First-principles data

r²SCAN molecular dynamics run on surface obtained by adding 10.1 N atoms per nm² to bare Mo(100), recoil ejection of Mo from the surface, kick along the outward normal to the Mo atom, which has 9 Mo-Mo and 4 Mo-N bonds to the surface and lies 0.25 Å below the highest atom, 0.79 nm² cell at 0 K, one trajectory after a recoil of 7.634 eV finished: normal kinetic energy of the Mo atom at 14.73 fs = 6.42 eV, normal kinetic energy of the Mo atom at 27.81 fs = 5.08 eV, normal kinetic energy of the Mo atom at 47.46 fs = 3.08 eV, normal kinetic energy of the Mo atom at 69.92 fs = 1.84 eV, normal kinetic energy of the Mo atom at 97.99 fs = 1.17 eV, normal kinetic energy of the Mo atom at 131.67 fs = 0.80 eV